First-principles data

Compound, Space group, Case, Method, Result, expt.
Br1 La1 Mg1 Sn1, P3̄m1, -, r2SCAN+rVV10, net magnetic moment 0.00 μB/atom, -
TaO2F, Cmcm, -, r2SCAN+rVV10, volume 12.4 Å³/atom, -
Cu2 Ge2 Pr1, I4/mmm, -, GGA-PBE, shear modulus 55.3 GPa; Young's modulus 139 GPa, -
Br1 O4 P1 Th1, P2₁/c, -, r2SCAN+rVV10, bulk modulus 76 GPa, -
CaBe2P2, P-3m1, -, HSEsol, calculated band gap 1.28 eV, -
Ag1 Br6 Mn1 Ti1, P312, -, r2SCAN+U+rVV10, formation energy -1.13 eV/atom, -
CuPdAsS2, Cmc21, -, GGA-PBE, density 5.69 g/cm³; energy above competing phases -7 meV/atom; cohesive energy 3.57 eV/atom; states at Fermi level 0.40 per eV per atom, -
B2 Ru2 Ti7, Cmmm, -, r²SCAN, volume 13.8 Å³/atom, -
orthorhombic lanthanum yttrium oxide, -, temperature: 200, "Boltzmann equation in PET-MAD, on a structure that the potential relaxed and DFT didn't", "mean lattice thermal conductivity at 200 K by the Boltzmann equation in a learned potential 1.93 W/(m K); lattice thermal conductivity in its best direction at 200 K by the Boltzmann equation in a learned potential 2.00 W/(m K); lattice thermal conductivity in its worst direction at 200 K by the Boltzmann equation in a learned potential 1.82 W/(m K); ratio of the best direction's lattice thermal conductivity to the worst's at 200 K by the Boltzmann equation in a learned potential 1.10; mean lattice thermal conductivity with one isotope of each element at 200 K by the Boltzmann equation in a learned potential 1.93 W/(m K); mean width of the phonons, as a share of their frequency, at 200 K by the Boltzmann equation in a learned potential 6.6 %", -
CuCrVO7, Cc, -, GGA-PBE, net magnetic moment 0.00 μB/atom, -
Ba1 K1, Cmcm, -, GGA-PBE, net magnetic moment 0.00 μB/atom, -
Ta1 Zn3, Pm3̄m, -, r²SCAN, formation energy -0.11 eV/atom, -
LiLaAl3, I-4m2, -, GGA-PBE, formation energy -0.35 eV/atom, -
AgTaO3, R-3c, -, r²SCAN, density 9.23 g/cm³; energy above competing phases -1 meV/atom; cohesive energy 6.10 eV/atom, AgTaO3 (perovskite type): density = 9.244 g/cm³ (X-ray cell volume)
CsRa2Br5, I4/mcm, -, PBE0, band gap by PBE0 6.12 eV, -
Co1 F5 Sr1, C2/c, -, PBE+U, largest atomic moment 3.01 μB; magnetisation 0.00 T; lead of parallel spins over the best other order -41 meV per magnetic atom, -